- Zn3Cu2Ni2Ge(110) surface (space group P4/mmm): the study of adsorption in HSE06 (starting from r2SCAN+rVV10's structures) E_ads(H) from HSE06 -0.40 eV